{"formula": "Pt at the coincidence interface of Cu(111) with N-terminated TiN(111)", "case": "most stable site, one solute atom per 0.66 nm², matched at 4:3 surface cells, rotated by 30°, TiN strained by -2.4% and -2.4%", "xc": "r²SCAN", "remark": "an idealized interface, with no sites tried inside the TiN", "solute-to-nearest-Cu distance for the Pt solute [angstrom]": 2.57, "q_Bader of the Pt solute [e]": -0.73, "Hirshfeld magnetic moment of the Pt solute [μ_B]": 0.00, "V_Voronoi of the Pt solute [Å³]": 12.2}